First-principles data

At the SevenNet-0 (machine-learned potential) level, WTi4C5 in R-3m shows a formation energy of -0.77 eV atom⁻¹.
According to PET-OMat-S+D3(BJ) (machine-learned potential), ordered In0.75Ga0.25Te0.25Se0.75 in P3m1, #156 (under 0.5 GPa) has a volume of 29.1 Å³ per atom.
According to MACE-MPA-0 (machine-learned potential), Y2InN3 in P-3m1 has a volume of 14.2 Å³ per atom.
According to PET-OMAD-S (machine-learned potential), CsHgIBr2 in P4/mmm, #123 has a VRH shear modulus G of 11.03 GPa, a Young's modulus E in the Hill approximation of 28.88 GPa, a second-order elastic constant C11 of 41.88 GPa, a second-order elastic constant C12 of 17.83 GPa, a second-order elastic constant C13 of 14.52 GPa and a second-order elastic constant C33 of 50.06 GPa.